Calculated properties

Nb2Zr2Ge3 (No. 12), +2.25% biaxial strain in the (001) plane by SevenNet-0 (machine-learned potential) => elastic strain energy 8.317 meV/atom, ⟨σ_∥⟩ (tension positive) 3.093 GPa
L10 PtNi (No. 123), +1.2% biaxial strain in the (100) plane by PET-OMat-S (machine-learned potential) => elastic strain energy 3.942 meV/atom, ⟨σ_∥⟩ (tension positive) 3.926 GPa
CdCuGe2As4 (No. 82), +2.4% biaxial strain in the (001) plane, other dimensions held by r2SCAN => elastic strain energy 11.27 meV/atom, ⟨σ_∥⟩ (tension positive) 3.120 GPa
HfRb4Se4 (No. 121), +2.25% biaxial strain in the (001) plane by PBEsol => elastic strain energy 2.946 meV/atom, ⟨σ_∥⟩ (tension positive) 0.536 GPa
PdAu2In (P3m1), -2.25% uniaxial strain along [11-20], other dimensions held by MACE-MPA-0 (machine-learned potential) => elastic strain energy 2.984 meV/atom, longitudinal stress in uniaxial tension (+) or compression (−) -2.379 GPa
Al5Zn3Sr2 (No. 115), -1.5% biaxial strain in the (110) plane by r2SCAN-L => elastic strain energy 3.868 meV/atom, ⟨σ_∥⟩ (tension positive) -1.810 GPa
ZnAgZr (No. 189), +3.6% shear strain between [0001] and [1-100] by PET-MAD-S 1.6 (machine-learned potential) => elastic strain energy 3.470 meV/atom, σ_shear 1.723 GPa
Ga2TeSe (Ima2), -1.5% biaxial strain in the (001) plane by r2SCAN => elastic strain energy 2.271 meV/atom, ⟨σ_∥⟩ (tension positive) -0.859 GPa
thortveitite-type V2Zn2O7, +3.6% shear strain between [010] and [100] by r2SCAN => elastic strain energy 0.924 meV/atom, σ_shear 0.684 GPa
Ni12Zr2Si7 (No. 147), -3.6% biaxial strain in the (11-20) plane, other dimensions held by PET-OMAD-S (machine-learned potential) => elastic strain energy 43.76 meV/atom, ⟨σ_∥⟩ (tension positive) -17.57 GPa
RbSeO2F (No. 11), +1.6% biaxial strain in the (001) plane by PBEsol => elastic strain energy 0.898 meV/atom, ⟨σ_∥⟩ (tension positive) 0.671 GPa
AlPt3 (No. 221), +2% biaxial strain in the (111) plane by MEAM (force field) => elastic strain energy 12.46 meV/atom, ⟨σ_∥⟩ (tension positive) 6.577 GPa